Q: What does PBEsol ΔSCF on r²SCAN+rVV10 geometries give for a Sb atom (in C4H10O2Sb; bonded to 2 O, and to Si of the surface) of the adsorbed product of the step Si-H* + Sb(OEt)3 → Si-Sb(OEt)2* + EtOH on hydrogen-passivated Si(100)-2×1 surface with a single H on every dimer atom (adsorbed at a surface density of 0.85 × 10¹⁴ per cm²) (remark: its lab check passed, but had no case like this; its calibration, in a metal, may not carry over; the product may have lower forms; less sure, as electrons probably drifted into a level that the hole pulls down)?
A: The Sb 3d5/2 binding energy (referenced to the vacuum level of the adsorbate-free surface, calibrated to one measured line) is 533.87 eV.